{"compound": "Ta3Mo5", "space_group": "Fmmm", "method": "HSE06", "calculated band gap Eg [eV]": 0.00}
{"compound": "K3Ag2AuCl6", "space_group": "C2/m", "method": "RS-DDH", "calculated band gap Eg [eV]": 7.06}
{"compound": "Cs3SO4Cl", "space_group": "P-43m", "method": "DD-RSH-CAM", "calculated band gap Eg [eV]": 8.45}
{"compound": "Ca4TeSeF4", "space_group": "Cmmm", "method": "HSE06", "calculated band gap Eg [eV]": 2.94}
{"compound": "GaBAs2", "space_group": "P3m1", "method": "HSE03", "calculated band gap Eg [eV]": 0.63}
{"compound": "Mg2Cd2Se3Te", "space_group": "Cm", "method": "WC", "calculated band gap Eg [eV]": 0.00}
{"compound": "NiZrF6", "space_group": "Fm-3m", "system": "-1.5% (001) biaxial strain", "method": "PBE0-1/3", "calculated band gap Eg [eV]": 8.95}
{"compound": "PbGe2F6", "space_group": "C2/m", "method": "DD-r2SCANH", "calculated band gap Eg [eV]": 5.85}
{"compound": "LiNbO3-type ZnGeO3", "space_group": "R3c", "system": "[11-20] axis strained uniaxially by -1%", "method": "HSE06", "calculated band gap Eg [eV]": 3.70}
{"compound": "CdZn3Hg2S5Se", "space_group": "Cm", "system": "+1.2% biaxial strain in the (001) plane", "method": "r2SCANh+SOC", "calculated band gap Eg [eV]": 1.41}
{"compound": "InAl4Sb5", "space_group": "Imm2", "system": "+1.5% (001) biaxial strain", "method": "r2SCAN+SOC", "calculated band gap Eg [eV]": 1.08}
{"compound": "TiSnSe4", "space_group": "P2221", "system": "using the TiSnS4 cell parameters", "method": "HSE06", "calculated band gap Eg [eV]": 1.64}